acetylacetone (enol) adsorbed on α-cristobalite SiO2(101) with 4.9 single silanols per nm², undissociated, 0.61 molecules/nm² by r2SCAN+rVV10 → min. d(H···O), H-bond with surface O-H as the donor 1.70 Å, largest Δr(C–O) upon adsorption 0.015 Å